First-principles data

VNiSi (space group Pnma) was studied in r2SCAN, where its E_form equals -0.62 eV atom⁻¹. Pb2TeSe (space group R-3m, rhombohedral) was studied in r²SCAN+rVV10, where its E_form equals -0.57 eV atom⁻¹. Within r2SCAN, Si2TeSe (space group R-3m, rhombohedral) is found to have an E_form of 0.23 eV atom⁻¹. Sr3AsP2 (space group P-62m, hexagonal) was studied in r²SCAN+rVV10, where its E_form equals -1.26 eV atom⁻¹.